Formula & Space group & Theory & net magnetic moment μ [μB per atom] \\
\hline
ZnMnS2 & I-42d & r²SCAN & 0.00 \\